Simulation summary

Calculations on Cu2HgSiS2TeSe in P1 with r2SCAN yield a cell volume per atom of 22 Å³ per atom. Calculations on a Se_As center in KLi2As (potassium lithium arsenide) in R-3m (1 in 16) with r2SCAN+D3(BJ)-ATM (remark: doubtful) yield a M_tot per cell of 0.000 Bohr magnetons and a largest on-site spin moment of 0.000 Bohr magnetons. With r2SCAN, we obtain for Cu4MnTe4 (copper manganese telluride) in I-42m a unit cell dimension a of 5.924 Å and a c-axis lattice parameter of 12.00 Å. Calculations on the (101) surface of BaNiGe (barium nickel germanide) in P4/nmm (11.3 Å film) with PBEsol yield a work function φ of 3.2 eV. Calculations on a neutral V_Ge center (site 3 of 7) in SnGe13 (tin germanide) in Imm2 (28-atom cell) with LDA (remark: doubtful: a label or description may not fit the structure that was computed) yield a density of states within about 0.4 eV of the Fermi energy of 0.230 states/eV per atom. Calculations on a vanadium dopant on a magnesium site (3-fold site) in Mg3BN3 in P63/mmc (1 in 24) with r2SCAN (remark: doubtful: the moment doesn't fit the electron count, so bands are partly filled on this k-mesh) yield a M_tot per cell of 2.875 Bohr magnetons and a largest on-site spin moment of 1.895 Bohr magnetons. With r2SCAN, we obtain for a P_As center (next to 6 Os and 3 Zr) in ZrOsAs (zirconium osmium arsenide) in P31m (1 in 9) (remark: doubtful: the cell's symmetry or starting geometry may have kept it from a lower structure) a density of states within about 0.4 eV of the Fermi energy of 0.462 states/eV per atom. Calculations on a neutral Al_Ta center in LiTaCoAl intermetallic in F-43m (32-atom cell) with r2SCAN+rVV10 yield a M_tot per cell of 2 Bohr magnetons and a largest on-site spin moment of 0.342 Bohr magnetons. Calculations on Fr4Mg2SeS3 in Cm with HSE06 yield a computed energy gap of 3.0 eV. With rVV10, we obtain for Te substituting for Se (next to 3 Hf) in Hf2ZrS4Se2 in P3m1 (1 in 8) a computed largest Eg near the Fermi energy of 0.217 eV and a computed E_gap (HOMO-LUMO) of 0.217 eV. With r2SCAN+rVV10, we obtain for Mn6SiGe in P4/mmm (remark: doubtful: the cells may be in different spin or electronic states, so their differences needn't come from the stated change) a cell volume per atom of 12 Å³ per atom. With r2SCAN, we obtain for a neutral N_i center in Ti2WGe2 (titanium tungsten germanide) in P4/mbm (30-atom cell) a density of states within about 0.4 eV of the Fermi energy of 0.498 states/eV per atom. Calculations on the (110) surface of TaIrZn2 intermetallic in F-43m (6.5 Å film) with MGGAC yield a computed energy gap of 0.0 eV. With PBEsol, we obtain for Ti4AuZnC2 (titanium gold zinc carbide) in P-6m2 a density of states within about 0.4 eV of the Fermi energy of 0.711 states/eV per atom. Calculations on a Fe_Ni center in Ni2GeO4 in I41/amd (1 in 8) with HSE06 yield a computed E_gap (HOMO-LUMO) of 1.938 eV, a M_tot per cell of 18 Bohr magnetons and a largest on-site spin moment of 3.658 Bohr magnetons. Calculations on a Sb_Se center (site 1 of 2) in MgZn5Se4Te2 in P31m (1 in 12) with PBEsol yield a computed largest Eg near the Fermi energy of 1.181 eV and a computed E_gap (HOMO-LUMO) of 0.000 eV.